First-principles data

Si: silicon with 2 Cu and 1 H added, and 1 Si removed, in charge state +1, structure 7ef4f9; PBEsol; total energy change from the initial state -0.71 eV